{"formula": "Lu2MoO6", "sg": "C2/c", "xc": "DFT (r2SCAN)", "incompressibility [GPa]": 138}
{"formula": "Al2Mo3N6", "sg": "P63/mcm", "xc": "r2SCAN+rVV10", "incompressibility [GPa]": 290}
{"formula": "Cr2Nb8Mo4O7", "sg": "P4/mmm", "xc": "DFT (r2SCAN)", "incompressibility [GPa]": 253}
{"formula": "TlAu3S2", "sg": "P-3m1", "xc": "DFT-PBEsol", "incompressibility [GPa]": 23}
{"formula": "Li2Ba3Zr(PO4)4", "sg": "P-3", "xc": "DFT (r2SCAN)", "incompressibility [GPa]": 54}
{"formula": "Ni₃B₇O₁₃I", "sg": "R3c", "xc": "r2SCAN+U", "incompressibility [GPa]": 150}
{"formula": "Rb₇Na₃Er₄IO₃F₂₁", "sg": "R3", "xc": "r2SCAN+rVV10", "incompressibility [GPa]": 45}
{"formula": "MgBa₂B₂N₄", "sg": "I-42d", "xc": "DFT-PBEsol", "incompressibility [GPa]": 66}
{"formula": "Rb2Tl2HgMn5Te8", "sg": "Pccm", "xc": "r2SCAN+rVV10", "incompressibility [GPa]": 24}
{"formula": "VTi₄N₄", "sg": "I4/m", "xc": "DFT (r2SCAN)", "incompressibility [GPa]": 226}
{"formula": "Ga₁₂ZnAs₂Se₁₃", "sg": "Cm", "xc": "DFT (r2SCAN)", "incompressibility [GPa]": 30}
{"formula": "BiPb₃In", "sg": "Cm", "xc": "r2SCAN+rVV10", "incompressibility [GPa]": 46}
{"formula": "Sn₅AlK", "sg": "P1", "xc": "r2SCAN+rVV10", "incompressibility [GPa]": 40}
{"formula": "HfLuC₂", "sg": "R-3m", "xc": "DFT (r2SCAN)", "incompressibility [GPa]": 186}
{"formula": "Cu3GeS4", "sg": "P-43m", "xc": "r2SCAN+rVV10", "incompressibility [GPa]": 91}
{"formula": "Pd₃Fe₃Mn₂", "sg": "P-4m2", "xc": "DFT (r2SCAN)", "incompressibility [GPa]": 154}